DFT results

## planar-constrained hexagonal h-Al₀.₆₇Sc₀.₃₃N with 2.08% of the cations replaced by Mg and 2.08% by Ti, zero pressure, one Al₃₀Sc₁₆TiMgN₄₈ SQS
r2SCAN results
remark: not checked against measurements
energy relative to the wurtzite phase: 69.1 meV per formula unit

## zinc blende GaN doped with 33.3% Sc on the cation sites, zero pressure, one Ga₃₂Sc₁₆N₄₈ SQS
HSE06 on r²SCAN+rVV10 geometries results
remark: not checked against measurements
energy relative to the wurtzite phase: 35.7 meV per formula unit

## zinc blende Ga₀.₇₅Sc₀.₂₅N doped with 4.17% In on the cation sites, zero pressure, one Ga₃₄Sc₁₂In₂N₄₈ SQS
LDA results
remark: not checked against measurements
energy relative to the wurtzite phase: 48.5 meV per formula unit

## sphalerite-type AlN with 8.33% Hf occupancy of the cation sites and 8.33% C occupancy of the anion sites, zero pressure, one Al₄₄Hf₄C₄N₄₄ SQS
r²SCAN+rVV10 results
remark: not checked against measurements
energy relative to the wurtzite phase: 75.7 meV per formula unit

## zinc blende GaN with Sr on 25% of the cation sites and Sn on 25% of the cation sites, stress-free, one quasi-random Ga24Sr12Sn12N48 cell
r2SCAN results
remark: not checked against measurements; a structure has almost no gap, so the k-mesh may be too coarse
energy relative to the wurtzite phase: 68.7 meV per formula unit

## zinc blende AlN doped with 33.3% Gd on the cation sites, zero pressure, one Al₃₂Gd₁₆N₄₈ SQS
HSE06 on r²SCAN+rVV10 geometries results
remark: not checked against measurements
energy relative to the wurtzite phase: 88.5 meV per formula unit

## layered hexagonal AlN doped with 25 cat% In, held flat, zero pressure, one Al₃₆In₁₂N₄₈ SQS
r2SCAN results
remark: not checked against measurements
energy relative to the wurtzite phase: 340.6 meV per formula unit

## ZnO held in the flat h-BN-type structure with 50% cation substitution by magnesium arranged as complete [0001] columns, supercell of Zn₂₄Mg₂₄O₄₈, σij = 0 for all components
r²SCAN+rVV10 results
remark: not checked against measurements
energy relative to the wurtzite phase: 6.7 meV per formula unit

## sphalerite-structure AlN:(Ca,Ti) with 8.33 at.% Ca and 8.33 at.% Ti relative to all cations, zero pressure, one Al₄₀Ca₄Ti₄N₄₈ SQS
PBEsol results
remark: not checked against measurements
energy relative to the wurtzite phase: 47.8 meV per formula unit

## sphalerite-structure AlN:(Ca,Si) with 16.7 at.% Ca and 16.7 at.% Si relative to all cations, zero pressure, one Al₃₂Ca₈Si₈N₄₈ SQS
PBEsol results
remark: not checked against measurements
energy relative to the wurtzite phase: 58.6 meV per formula unit

## halite-type GaN with scandium replacing 25% of the host cations, zero pressure, one Ga₃₆Sc₁₂N₄₈ SQS
LDA results
remark: the same calculation in r2SCAN+rVV10 missed its lab check
energy relative to the wurtzite phase: 452.6 meV per formula unit

## zinc blende Al₀.₆₇Sc₀.₃₃N doped with 4.17% B on the cation sites, zero pressure, one Al₃₀Sc₁₆B₂N₄₈ SQS
HSE06 on r²SCAN+rVV10 geometries results
remark: not checked against measurements
energy relative to the wurtzite phase: 113.6 meV per formula unit

## halite-type AlN with chromium replacing 4.17% of the host cations, zero pressure, one Al₄₆Cr₂N₄₈ SQS
HSE06 on r²SCAN+rVV10 geometries results
remark: the same calculation in r2SCAN+rVV10 missed its lab check
energy relative to the wurtzite phase: 210.7 meV per formula unit

## zinc-blende AlN doped with 6.25% Zn on the cation sublattice and compensated by 2.08% vacancies on the N sublattice, zero pressure, one Al₄₅Zn₃N₄₇ SQS
r²SCAN+rVV10 results
remark: not checked against measurements
energy relative to the wurtzite phase: 28.2 meV per formula unit

## halite-type Al₀.₆₇Sc₀.₃₃N with gallium replacing 16.7% of the host cations, zero pressure, one Al₂₄Sc₁₆Ga₈N₄₈ SQS
r2SCAN results
remark: the same calculation in r2SCAN+rVV10 missed its lab check
energy relative to the wurtzite phase: 223.7 meV per formula unit

## vacancy-compensated Y-doped zinc-blende Zn₀.₆₇Mg₀.₃₃O (Y on 4.17% and vacancies on 2.08% of cation sites), zero pressure, one Zn₂₉Mg₁₆Y₂O₄₈ SQS
LDA results
remark: not checked against measurements
energy relative to the wurtzite phase: 39.7 meV per formula unit

## sphalerite-structure AlN:(Zn,Ta) with 16.7 at.% Zn and 8.33 at.% Ta relative to all cations, zero pressure, one Al₃₆Zn₈Ta₄N₄₈ SQS
r²SCAN+rVV10 results
remark: not checked against measurements
energy relative to the wurtzite phase: 90.4 meV per formula unit

## zinc blende Zn₀.₆₇Mg₀.₃₃O doped with 8.33% Be on the cation sites, zero pressure, one Zn₂₈Mg₁₆Be₄O₄₈ SQS
PBEsol results
remark: not checked against measurements
energy relative to the wurtzite phase: 18.3 meV per formula unit

## vacancy-compensated Si-doped zinc-blende GaN (Si on 18.8% and vacancies on 6.25% of cation sites), zero pressure, one Ga₃₆Si₉N₄₈ SQS
HSE06 on r²SCAN+rVV10 geometries results
remark: not checked against measurements
energy relative to the wurtzite phase: 40.7 meV per formula unit

## rs-AlN with 16.7 cation% Ca and 8.33 cation% Ta, zero pressure, one Al₃₆Ca₈Ta₄N₄₈ SQS
LDA results
remark: the same calculation in r2SCAN+rVV10 missed its lab check
energy relative to the wurtzite phase: 158.4 meV per formula unit

## planar-constrained hexagonal h-GaN with 12.5% of the cations replaced by Ca and 12.5% by Hf, zero pressure, one Ga₃₆Ca₆Hf₆N₄₈ SQS
r²SCAN+rVV10 results
remark: not checked against measurements
energy relative to the wurtzite phase: 278.4 meV per formula unit

## hexagonal AlN (layered, sheets fixed flat) with an average Sc cation-site occupancy of 16.7% and the dopants in successively filled adjacent layers perpendicular to c, supercell of Al₄₀Sc₈N₄₈, σij = 0 for all components
r²SCAN+rVV10 results
remark: not checked against measurements
energy relative to the wurtzite phase: 144.5 meV per formula unit

## zinc blende Al₀.₆₇Sc₀.₃₃N doped with 25% Ga on the cation sites, zero pressure, one Al₂₀Sc₁₆Ga₁₂N₄₈ SQS
r2SCAN results
remark: not checked against measurements
energy relative to the wurtzite phase: 84.7 meV per formula unit

## zinc blende AlN doped with 16.7% B on the cation sites, zero pressure, one Al₄₀B₈N₄₈ SQS
r²SCAN+rVV10 results
remark: not checked against measurements
energy relative to the wurtzite phase: 40.3 meV per formula unit

## layered hexagonal Ga₀.₇₅Sc₀.₂₅N doped with 25 cat% Al, held flat, zero pressure, one Ga₂₄Sc₁₂Al₁₂N₄₈ SQS
HSE06 on r²SCAN+rVV10 geometries results
remark: not checked against measurements
energy relative to the wurtzite phase: 228.3 meV per formula unit

## sphalerite-structure GaN:(Mg,Nb) with 25 at.% Mg and 12.5 at.% Nb relative to all cations, zero pressure, one Ga₃₀Mg₁₂Nb₆N₄₈ SQS
r2SCAN results
remark: not checked against measurements
energy relative to the wurtzite phase: 59.5 meV per formula unit

## rs-GaN with 25 cation% Ca and 25 cation% Ti, zero pressure, one Ga₂₄Ca₁₂Ti₁₂N₄₈ SQS
PBEsol results
remark: the same calculation in r2SCAN+rVV10 missed its lab check
energy relative to the wurtzite phase: 219.7 meV per formula unit

## layered hexagonal GaN doped with 16.7 cat% Nd, held flat, zero pressure, one Ga₄₀Nd₈N₄₈ SQS
r²SCAN+rVV10 results
remark: not checked against measurements
energy relative to the wurtzite phase: 396.8 meV per formula unit

## zinc blende GaN doped with 33.3% Dy on the cation sites, zero pressure, one Ga₃₂Dy₁₆N₄₈ SQS
PBEsol results
remark: not checked against measurements
energy relative to the wurtzite phase: 62.8 meV per formula unit

## halite-type Al₀.₇₅Sc₀.₂₅N with indium replacing 8.33% of the host cations, zero pressure, one Al₃₂Sc₁₂In₄N₄₈ SQS
r2SCAN results
remark: the same calculation in r2SCAN+rVV10 missed its lab check
energy relative to the wurtzite phase: 261.0 meV per formula unit

## layered hexagonal ZnO doped with 50 cat% Cd, held flat, zero pressure, one Zn₂₄Cd₂₄O₄₈ SQS
PBEsol results
remark: not checked against measurements
energy relative to the wurtzite phase: 72.9 meV per formula unit

## layered hexagonal GaN doped with 16.7 cat% Gd, held flat, zero pressure, one Ga₄₀Gd₈N₄₈ SQS
LDA results
remark: not checked against measurements
energy relative to the wurtzite phase: 360.8 meV per formula unit